Simulation summary

Formula & Case & Theory & Remark & Result \\
\hline
gas-phase reaction Ti(tBu)Cl3 → TiHCl3 + Me2C=CH2 & - & CCSD(T)//PBE0-D3(BJ) & not checked against measurements & reaction enthalpy at 298 K 140.8 kJ/mol \\
gas-phase reaction BiH2(NEt2) → BiH3 + EtN=CHMe & - & r2SCAN-D4//PBE0-D3(BJ) & not checked against measurements & reaction enthalpy at 298 K 41.2 kJ/mol \\
gas-phase oxidative addition Rh(EtCp)(CO) + Si2H6 → Rh(EtCp)(SiH3)2(CO) & - & PW6B95-D3(BJ)//ωB97X-D3(BJ) & the same calculation in ωB97M-V missed its lab check on transition metals' reaction enthalpies & reaction enthalpy at 298 K -252.7 kJ/mol \\
gas-phase abstraction pathway from RhCl(CO)$_{2}$ + H to Rh(CO)$_{2}$ + HCl & - & ωB97M-V//ωB97X-D3(BJ) & this method missed its lab check on transition metals' reaction enthalpies & reaction enthalpy at 298 K -79.4 kJ/mol; Gibbs energy of reaction at 100 °C and 1 bar -90.7 kJ/mol; Gibbs energy of reaction at 200 °C and 1 bar -93.4 kJ/mol; Gibbs energy of reaction at 300 °C and 1 bar -95.8 kJ/mol; Gibbs energy of reaction at 400 °C and 1 bar -98.1 kJ/mol \\
gas-phase reaction Ni(CH2CHCH2)Cp → NiCp + CH2CHCH2 & - & CCSD(T)//PBE0-D3(BJ) & not checked against measurements; a large T1 diagnostic; the program warned about an electronic state & reaction enthalpy at 298 K 358.6 kJ/mol \\
gas-phase reaction Te(NMe2)2 → TeH(NMe2) + MeN=CH2 & - & ωB97M(2)//PBE0-D3(BJ) & not checked against measurements & reaction enthalpy at 298 K 73.1 kJ/mol \\
gas-phase formation of RhI(CO)$_{4}$ and H$_{2}$ from RhH(CO)$_{4}$ and HI by protonolysis & - & r2SCAN-D4//ωB97X-D3(BJ) & the same calculation in ωB97M-V missed its lab check on transition metals' reaction enthalpies & reaction enthalpy at 298 K -37.1 kJ/mol \\
the gas-phase reaction Zn(iPr-amd)(C2H5) → Zn(CH3CH(CH3)NC(CH3)NH)(C2H5) + CH3CHCH2 & iPr-amd: N,N'-diisopropylacetamidinate & rev-vdW-DF2//PBE0-D3(BJ) & not checked against measurements & reaction enthalpy at 298 K 74.8 kJ/mol \\
gas-phase protolysis Pt(MeCp)(CH3)3 + HN(CH3)2 → Pt(N(CH3)2)(MeCp)(CH3)2 + CH4 & - & PBE0-D3(BJ)//ωB97X-D3(BJ) & the same calculation in ωB97M-V missed its lab check on transition metals' reaction enthalpies & reaction enthalpy at 298 K 21.3 kJ/mol \\
the gas-phase ligand exchange SiH2Cl2 + Zn(C2H5)2 → SiH2ClCH2CH3 + Zn(C2H5)Cl & - & ωB97M-V//ωB97X-D3(BJ) & not checked against measurements & reaction enthalpy at 298 K -83.2 kJ/mol; Gibbs energy of reaction at 100 °C and 1 bar -84.1 kJ/mol; Gibbs energy of reaction at 200 °C and 1 bar -84.6 kJ/mol; Gibbs energy of reaction at 300 °C and 1 bar -85.0 kJ/mol; Gibbs energy of reaction at 400 °C and 1 bar -85.4 kJ/mol \\
the gas-phase reaction H2O2 → 2 OH & - & r2SCAN+rVV10//PBE0-D3(BJ) & not checked against measurements & reaction enthalpy at 298 K 195.8 kJ/mol \\
the gas-phase abstraction SiH(N(CH3)2)3 + OH → Si(N(CH3)2)3 + H2O & - & ωB97M-V//ωB97X-D3(BJ) & - & reaction enthalpy at 298 K -88.7 kJ/mol; Gibbs energy of reaction at 100 °C and 1 bar -101.3 kJ/mol; Gibbs energy of reaction at 200 °C and 1 bar -104.4 kJ/mol; Gibbs energy of reaction at 300 °C and 1 bar -107.3 kJ/mol; Gibbs energy of reaction at 400 °C and 1 bar -110.1 kJ/mol \\
gas-phase reaction Bi(OMe)3 → BiH(OMe)2 + HCHO & - & CCSD(T)//PBE0-D3(BJ) & not checked against measurements & reaction enthalpy at 298 K 125.8 kJ/mol \\
gas-phase reaction cyclo[CH2CHCHCH2CHCHCHCH] → cyclo[CHCHCHCHCHCHCHCH] + H2 & - & PBE0-D3(BJ) & not checked against measurements & reaction enthalpy at 298 K 106.5 kJ/mol; reaction entropy at 298 K and 1 bar 113 J/(mol K) \\
the gas-phase reaction MoOCl4 + Si(NH2)(OSiH3)3 → MoO(NHSi(OSiH3)3)Cl3 + HCl & second reactant: a molecular model of an amino group on oxide; surface modeled: silicon oxynitride & r2SCAN-D4//ωB97X-D3(BJ) & not checked against measurements; the new group bends back onto the metal, which a surface may not allow & reaction enthalpy at 298 K -5.7 kJ/mol \\
the gas-phase abstraction Pt(MeCp)(CH3)3 + OH → Pt(cyclo[C(CH2)CHCHCHCH])(CH3)3 + H2O & - & r2SCAN-D4//ωB97X-D3(BJ) & the same calculation in ωB97M-V missed its lab check on transition metals' reaction enthalpies & reaction enthalpy at 298 K -117.6 kJ/mol \\
gas-phase reaction NCCHO → NCCO + H & - & CCSD(T)//PBE0-D3(BJ) & not checked against measurements & reaction enthalpy at 298 K 381.7 kJ/mol \\
gas-phase abstraction pathway from GeCl$_{4}$ + H to GeCl$_{3}$ + HCl & - & ωB97M-V//ωB97X-D3(BJ) & - & reaction enthalpy at 298 K -50.4 kJ/mol; Gibbs energy of reaction at 100 °C and 1 bar -72.7 kJ/mol; Gibbs energy of reaction at 200 °C and 1 bar -78.4 kJ/mol; Gibbs energy of reaction at 300 °C and 1 bar -83.7 kJ/mol; Gibbs energy of reaction at 400 °C and 1 bar -88.9 kJ/mol \\
the gas-phase reaction Sc(OMe)3 + H2O → Sc(OH)(OMe)2 + MeOH & - & PBE0-D3(BJ) & not checked against measurements & reaction enthalpy at 298 K 9.0 kJ/mol; reaction entropy at 298 K and 1 bar 14 J/(mol K) \\
the gas-phase reaction Ta(NMe2)5 + HF → TaF(NMe2)4 + HNMe2 & - & r2SCAN-D4//PBE0-D3(BJ) & not checked against measurements & reaction enthalpy at 298 K -116.7 kJ/mol \\
gas-phase reaction Al(CH3CH(CH2)CH3)2(Me-amd) → Al(CH3CH(CH2)CH3)2 + Me-amd & Me-amd: N,N'-dimethylacetamidinate & ωB97M-V//PBE0-D3(BJ) & not checked against measurements & reaction enthalpy at 298 K 510.5 kJ/mol \\
gas-phase ligand-exchange reaction Co(CH$_{2}$CHCH$_{2}$)(CO)$_{3}$ + SiH$_{2}$Cl$_{2}$ → CoH(CO)$_{3}$ + SiHCl$_{2}$CH$_{2}$CHCH$_{2}$ & - & CCSD(T)//ωB97X-D3(BJ) & not checked against measurements; a large T1 diagnostic & reaction enthalpy at 298 K 85.7 kJ/mol \\
gas-phase protolysis ScCp3 + HCOOH → Sc(HCOO)Cp2 + CpH & - & r2SCAN-D4//ωB97X-D3(BJ) & the same calculation in ωB97M-V missed its lab check on transition metals' reaction enthalpies & reaction enthalpy at 298 K -129.6 kJ/mol \\
gas-phase reaction Hf(CH3)2Cp2 + SiH(NH2)3 → HfH(CH3)Cp2 + Si(CH3)(NH2)3 & second reactant: a molecular model of a hydride on nitride; surface modeled: silicon nitride & PBE0-D3(BJ)//ωB97X-D3(BJ) & not checked against measurements & reaction enthalpy at 298 K -21.2 kJ/mol \\
the gas-phase reaction SnCl2 + H2O → SnCl(OH) + HCl & - & PBE0-D3(BJ) & not checked against measurements & reaction enthalpy at 298 K 57.5 kJ/mol; reaction entropy at 298 K and 1 bar -3 J/(mol K) \\
gas-phase ligand-exchange reaction MoO$_{2}$F$_{2}$ + Zn(C$_{2}$H$_{5}$)$_{2}$ → MoO$_{2}$(C$_{2}$H$_{5}$)F + Zn(C$_{2}$H$_{5}$)F & - & ωB97M-V//ωB97X-D3(BJ) & not checked against measurements & reaction enthalpy at 298 K -2.2 kJ/mol; Gibbs energy of reaction at 100 °C and 1 bar -5.1 kJ/mol; Gibbs energy of reaction at 200 °C and 1 bar -6.1 kJ/mol; Gibbs energy of reaction at 300 °C and 1 bar -7.1 kJ/mol; Gibbs energy of reaction at 400 °C and 1 bar -8.1 kJ/mol \\
the gas-phase protolysis ZrCl4 + H2O2 → Zr(OOH)Cl3 + HCl & - & PBE0-D3(BJ)//ωB97X-D3(BJ) & the same calculation in ωB97M-V missed its lab check on transition metals' reaction enthalpies & reaction enthalpy at 298 K 5.9 kJ/mol \\
the gas-phase reaction ZnF2 + H2O → ZnF(OH) + HF & - & ωB97M(2)//PBE0-D3(BJ) & not checked against measurements & reaction enthalpy at 298 K 22.5 kJ/mol \\
gas-phase reaction Ru(EtCp)2 + H2 → Ru(EtCp)H + EtCpH & - & ωB97M(2)//PBE0-D3(BJ) & not checked against measurements; far from the other functionals & reaction enthalpy at 298 K 391.2 kJ/mol \\
gas-phase reaction Nb(OiPr)5 → Nb(OH)(OiPr)4 + propene & - & PBE0-D3(BJ) & not checked against measurements & reaction enthalpy at 298 K 74.4 kJ/mol; reaction entropy at 298 K and 1 bar 179 J/(mol K) \\
gas-phase reaction PhMe → cyclo[CCHCHCHCHCH] + CH3 & - & ωB97M(2)//PBE0-D3(BJ) & not checked against measurements & reaction enthalpy at 298 K 439.6 kJ/mol \\
gas-phase reaction HCl + Si(OSiH3)3 → H + SiCl(OSiH3)3 & second reactant: a molecular model of an E′ centre, which is a threefold Si with an unpaired electron; surface modeled: silica & r2SCAN-D4//ωB97X-D3(BJ) & not checked against measurements & reaction enthalpy at 298 K -60.5 kJ/mol \\